Calculated properties

At the GGA-PBEsol level, Sn2ZrPbO6 in P4mm (at 7.5 GPa) shows a mean electron mass of 0.32 electron masses.

At the GGA-PBEsol level, Ga4Al3NSb6 in R3m shows a density of states within about 0.4 eV of the Fermi level of 0.106 states/eV per atom.

According to HSE, Pt2Cu3Al5 in P4/mmm (+3.6% uniaxial strain along [110], other dimensions held) has a calculated band gap of 0.00 eV.

At the HSE level, Pd8Mn in I4/mmm (spins alternating (001) planes) shows a net moment of 0.00 μB per atom.

According to PET-OMat-S (machine-learned potential), Ag2Cu4Au3Sn3 in P3m1 (remark: without LO-TO splitting) has a top optical phonon of 157 cm⁻¹.

According to HSE, C5FeS5 in C2/c (at 6 GPa) has a mean electron mass of 3.32 electron masses.

At the GGA-PBEsol level, Ba2BiInS5 in Cmc2_1 shows an energy of formation of -1.31 eV per atom.

According to LMBJ, Ca2AgSbS4 in Imma (Imma order with 46% unlike pairs) has a calculated band gap of 1.73 eV.